At the r2SCAN + T-matrix and Boltzmann transport level, Ru on B's site in BN (F-43m) (charge +1, no free-carrier scattering, 1e20 defects/cm³) (remark: this method missed its lab check on dopants that give free carriers; the defect's scattering is probably a little low) shows a mean phonon-defect scattering rate (3 THz) of 3.2 ns⁻¹, a mean phonon-defect scattering rate (4 THz) of 33 ns⁻¹, a mean phonon-defect scattering rate (6 THz) of 250 ns⁻¹, a mean phonon-defect scattering rate (8 THz) of 55 ns⁻¹, a mean phonon-defect scattering rate (12 THz) of 54 ns⁻¹ and a mean phonon-defect scattering rate (16 THz) of 94 ns⁻¹.
According to HSE06 (partly with r2SCAN force constants) + T-matrix and Boltzmann transport, a cobalt-on-boron substitution (Co_{B}) in zinc blende BP (#216) (charge +1, 1 unpaired electron, no free-carrier scattering, 1e20 defects/cm³) (remark: the same calculation in r2SCAN missed its lab check on dopants that give free carriers; leaves out scattering by the defect's spin or reorientation; rough, as its spin state depends on the k-points) has a mean phonon-defect scattering rate (1.5 THz) of 2.4 ns⁻¹, a mean phonon-defect scattering rate (2 THz) of 12 ns⁻¹, a mean phonon-defect scattering rate (3 THz) of 670 ns⁻¹, a mean phonon-defect scattering rate (4 THz) of 150 ns⁻¹, a mean phonon-defect scattering rate (6 THz) of 240 ns⁻¹ and a mean phonon-defect scattering rate (8 THz) of 160 ns⁻¹.
At the HSE06 (partly with r2SCAN force constants) + T-matrix and Boltzmann transport level, a ruthenium-on-carbon substitution (Ru_{C}) in 3C-SiC (#216) (neutral, 1e20 defects/cm³) (remark: the same calculation in r2SCAN missed its lab check; from a small supercell, whose images affect the defect strongly) shows a mean phonon-defect scattering rate (2 THz) of 2.4 ns⁻¹, a mean phonon-defect scattering rate (3 THz) of 730 ns⁻¹, a mean phonon-defect scattering rate (4 THz) of 35 ns⁻¹, a mean phonon-defect scattering rate (6 THz) of 39 ns⁻¹, a mean phonon-defect scattering rate (8 THz) of 140 ns⁻¹ and a mean phonon-defect scattering rate (12 THz) of 120 ns⁻¹.
According to HSE06 (partly with r2SCAN force constants) + T-matrix and Boltzmann transport, a silicon-on-arsenic substitution (Si_{As}) in cubic GaAs (charge -1, no free-carrier scattering, 1e20 defects/cm³) (remark: the same calculation in r2SCAN missed its lab check on dopants that give free carriers; the defect's scattering is probably a little low) has a mean phonon-defect scattering rate (0.5 THz) of 0.0054 ns⁻¹, a mean phonon-defect scattering rate (1 THz) of 0.096 ns⁻¹, a mean phonon-defect scattering rate (1.5 THz) of 0.65 ns⁻¹, a mean phonon-defect scattering rate (2 THz) of 5.5 ns⁻¹, a mean phonon-defect scattering rate (3 THz) of 20 ns⁻¹ and a mean phonon-defect scattering rate (4 THz) of 5.1 ns⁻¹.
According to PBEsol (partly with r2SCAN force constants) + T-matrix and Boltzmann transport, a lead-on-aluminum substitution (Pb_{Al}) in alpha-Al2O3 (#167) (charge +1, no free-carrier scattering, 1e20 defects/cm³) (remark: the same calculation in r2SCAN missed its lab check on dopants that give free carriers; the defect's scattering is probably a little low) has a mean phonon-defect scattering rate (2 THz) of 9.1 ns⁻¹, a mean phonon-defect scattering rate (3 THz) of 400 ns⁻¹, a mean phonon-defect scattering rate (4 THz) of 290 ns⁻¹, a mean phonon-defect scattering rate (6 THz) of 86 ns⁻¹, a mean phonon-defect scattering rate (8 THz) of 110 ns⁻¹ and a mean phonon-defect scattering rate (12 THz) of 140 ns⁻¹.
According to r2SCAN + T-matrix and Boltzmann transport, a lithium-on-gallium substitution (Li_{Ga}) in beta-Ga2O3 (tetrahedral Ga site, charge -2, no free-carrier scattering, 1e20 defects/cm³) (remark: this method missed its lab check on dopants that give free carriers; the defect's scattering is probably a little low; the change in the bonds probably reaches beyond the atoms calculated) has a mean phonon-defect scattering rate (1.5 THz) of 1.3 ns⁻¹, a mean phonon-defect scattering rate (2 THz) of 3.9 ns⁻¹, a mean phonon-defect scattering rate (3 THz) of 16 ns⁻¹, a mean phonon-defect scattering rate (4 THz) of 61 ns⁻¹ and a mean phonon-defect scattering rate (6 THz) of 100 ns⁻¹.
At the HSE06 (partly with r2SCAN force constants) + T-matrix and Boltzmann transport level, a carbon-on-aluminum substitution (C_{Al}) in AlSb (#216) (charge +1, no free-carrier scattering, 1e20 defects/cm³) (remark: the same calculation in r2SCAN missed its lab check on dopants that give free carriers; the defect's scattering is probably a little low) shows a mean phonon-defect scattering rate (0.5 THz) of 0.023 ns⁻¹, a mean phonon-defect scattering rate (1 THz) of 0.54 ns⁻¹, a mean phonon-defect scattering rate (1.5 THz) of 7.8 ns⁻¹, a mean phonon-defect scattering rate (2 THz) of 46 ns⁻¹ and a mean phonon-defect scattering rate (3 THz) of 87 ns⁻¹.
At the r2SCAN + T-matrix and Boltzmann transport level, a germanium-on-aluminum substitution (Ge_{Al}) in 2H-AlN (charge +1, no free-carrier scattering, 1e20 defects/cm³) (remark: this method missed its lab check on dopants that give free carriers; the defect's scattering is probably a little low) shows a mean phonon-defect scattering rate (2 THz) of 0.39 ns⁻¹, a mean phonon-defect scattering rate (3 THz) of 2.5 ns⁻¹, a mean phonon-defect scattering rate (4 THz) of 11 ns⁻¹, a mean phonon-defect scattering rate (6 THz) of 130 ns⁻¹, a mean phonon-defect scattering rate (8 THz) of 65 ns⁻¹ and a mean phonon-defect scattering rate (12 THz) of 50 ns⁻¹.